First-principles data

dissociation of Mo(NH3)(CO)3* into Mo(CO)3* and NH3* on Mo/N-terminated β-Mo2N(001)
functional: rev-vdW-DF2
remark: this method puts whole depositions too far uphill; the program warned about an electronic state
ΔE of reaction with adsorbates at infinite separation: 0.22 eV

Hf0.5Zr0.5O2 in the polar orthorhombic Pca2_1 structure with Sc replacing 6.25% of the cations and O vacancies on 1.56% (compensating) and 1.56% (uncompensated) of the O sites, cell relaxed to zero stress, single Hf15Zr15Sc2O62 SQS, all units switched together through Pbcm, oxygen penetrating the cation planes
functional: HSE06 on r2SCAN+rVV10 geometries
remark: not checked against measurements
polarisation switching barrier: 182.8 meV per formula unit